Computed values

| Compound | Space group | Case | Theory | Remark | M$_{tot}$ per cell [μ_B] | Largest atomic spin magnetic moment [μ_B] |
|---|---|---|---|---|---|---|
| BiSbSeTe2 | Cm | Sn substituting for Bi (next to 3 Se and 3 Te), 1 in 6 | vdW-DF | doubtful | 0.403 | 0.058 |
| LiNbO3-type zinc metagermanate | R3c | nickel at the zinc position ($\mathrm{Ni_{Zn}}$), 1 out of 8 | optPBE-vdW | - | 1.999 | 1.547 |
| copper(II) tantalate | Imm2 | cobalt at the copper position ($\mathrm{Co_{Cu}}$), 1 out of 4 | PBEsol | - | 6 | 2.659 |
| Cs$_{3}$Rb$_{2}$CuSb$_{2}$ | R-3m | neutral antimony-site vacancy ($\mathrm{V_{Sb}}$), periodic cell with 32 atoms | HLE16 | - | 0.999 | 0.024 |